RPBE predicts that LaAl4 (I4/mmm) has an electronic DOS in a window of about ±0.2 eV centered on the Fermi energy of 0.515 states/eV per atom.
DFT-PBE gives In6GeS (P-6m2) (at 2 GPa) a calculated energy gap of 0.00 eV.
PET-MAD-S 1.6 (machine-learned potential) predicts that TiWSi2 (Pmm2) (+2% biaxial strain in (001), no Poisson relaxation) has an E_strain of 14.82 meV per atom and a mean in-plane stress (negative in compression) of 7.822 GPa.
SevenNet-l3i5 (machine-learned potential) gives ordered SnS0.8Se0.2 (C2/m) (remark: without LO-TO splitting) a highest Γ-point phonon frequency of 193 cm-1.
DFT (LDA) gives MnS (manganese monosulfide) (Fm-3m) (remark: not the ground state) a magnetization M of 2.07 μB per atom.
PET-OMat-S (machine-learned potential) predicts that ordered Ta0.5Nb0.5C (P-6m2) (-2.4% biaxial strain in (0001), no Poisson relaxation) has a frequency of the lowest Γ-point optical mode (negative values denote imaginary frequencies) of 138.3 cm-1.
PET-OMAD-S (machine-learned potential) predicts that NbTi2CN2 (Amm2) (+1% biaxial strain in (100), no Poisson relaxation) has an E_strain of 4.053 meV per atom and a mean in-plane stress (negative in compression) of 6.358 GPa.
DFT-r2SCAN predicts that MoHfN2 (P-6m2) ((0001)-plane biaxial strain: -2%) has a frequency of the lowest Γ-point optical mode (negative values denote imaginary frequencies) of 115.3 cm-1.